Simulation summary

| Compound | Symmetry | Case | Method | Result | measured |
|---|---|---|---|---|---|
| BaSr2Y6O12 | P-6 | - | HSE06 | computed E_gap 4.43 eV | - |
| tetragonal Cu2GeMgTe4 | I-4 | - | r2SCAN+rVV10 | rigidity modulus 21 GPa; modulus of elasticity 56 GPa | - |
| monoclinic Ag2CdSe2SiTe2(120) | C2 | - | r2SCAN+rVV10 | E_surf 0.45 J m⁻² | - |
| rhombohedral CHfNTi | R3m | - | Eliashberg theory (on r2SCAN's linear response, with PBEsol's spin-orbit correction) | r2SCAN electronic specific heat coefficient γ, including any spin-orbit correction 4.26 mJ/(mol K²); anisotropic Migdal–Eliashberg critical temperature Tc (r²SCAN, SOC-corrected where applicable) 2.4 K; EPC constant λ 0.48; superconducting transition temperature from isotropic Eliashberg theory 2.1 K; relative spread of the superconducting gap over the Fermi surface (r2SCAN, with any SOC correction) 48 %; r2SCAN London penetration depth λL in the clean limit, including any SOC correction 39 nm | - |
| monoclinic Mg3Nb2O8 | C2/m | - | r2SCAN | crystal density 4.19 g cm⁻³; E_hull (compound itself excluded from the hull) 47 meV/atom; crystal binding energy relative to isolated atoms 6.08 eV atom⁻¹ | - |
| monoclinic AsCl4Cs | P21 | - | HSE06 | computed E_gap 3.71 eV | - |
| rhombohedral Ca3SnTe4 | R-3m | temperature: 300 | r2SCAN | lattice thermal conductivity κL in the c direction at room temperature from the phonon BTE with the r2SCAN functional 1.96 W/(m·K) | - |
| monoclinic Cu2S3Si | P21/c | - | PBEsol | PBEsol orientation-averaged coefficient of linear thermal expansion α at room temperature in the full quasiharmonic approximation 10.3 ×10⁻⁶ K⁻¹; fraction of the positive expansion contribution compensated by NTE modes (mode Grüneisen parameter γi < 0) at room temperature, calculated with PBEsol 6 %; min. CLTE over all directions (PBEsol, T = 300 K) 2.8 ×10⁻⁶ K⁻¹; maximum linear thermal expansion coefficient over all directions at room temperature (PBEsol) 17.6 ×10⁻⁶ K⁻¹ | - |
| orthorhombic CdGaSbTe | Pmn21 | temperature: 300, bands: hse06, carriers: electrons, doping: 19 | phonons at Γ and the response to a field (r2SCAN+rVV10) | static relative permittivity supplied to AMSET 13.4; effective phonon energy for polar optical scattering 22 meV | - |
| rhombohedral Ba4O5Sr | R-3m | bands: hse06, direction: fastest, kelvin: 600, field: 100, length: 50 | ensemble Monte Carlo (on r2SCAN's valleys corrected by HSE06) | electron drift velocity at 100 kV/cm and 600 K 0.13 10⁷ cm/s; average electron energy at 100 kV/cm and 600 K 0.080 eV; average electron velocity over the first 50 nm at 100 kV/cm and 600 K 0.13 10⁷ cm/s; Monte Carlo electron mobility along the field at 600 K 13 cm²/Vs | - |
| rhombohedral AlCdSbTe | R3m | - | ensemble Monte Carlo (on r2SCAN's valleys corrected by HSE06) | percentage fall in electron velocity from its maximum on doubling the field 22 %; peak electron drift velocity 1.33 10⁷ cm/s; field strength at which the electron drift velocity rises to 90% of its maximum 6.4 kV/cm; MC-simulated electron mobility μn along the applied field 2400 cm²/Vs; electron peak-velocity field 8.7 kV/cm; average energy per electron in an electric field of 100 kV/cm 0.557 eV | - |
| hexagonal AlCuSm | P-62m | - | PBEsol | crystal density 6.93 g cm⁻³; E_hull (compound itself excluded from the hull) -31 meV/atom; DOS at EF 0.70 per eV per atom | - |
| tetragonal AgCuHgSnTe4 | I-4 | - | r2SCAN+rVV10 | phonon mean-free-path at a normalised accumulated thermal conductivity of 0.5 at room temperature (Peierls–Boltzmann equation, r²SCAN) 90.8 nm; τ_4ph⁻¹/τ_tot⁻¹ for heat-carrying modes (r2SCAN-BTE, T = 300 K) 26.7 % | - |
| SrRh2 | Fd-3m | - | r2SCAN | computed E_gap 0.00 eV | band gap 0 eV (C15, a metal, no gap) |
| CuAlGeS4 | I-4 | - | r2SCAN+rVV10 | bulk modulus K 56 GPa | - |
| cubic FeNi7 | Fm-3m | - | PBEsol | average phonon-limited current spin polarization 87 %; maximum current spin polarization in any direction (electron–phonon scattering only) 87 %; unsigned mean current spin polarisation with phonon scattering alone 87 %; electrical resistivity due to phonon scattering at room temperature along the least resistive direction 2.03 μΩ-cm | - |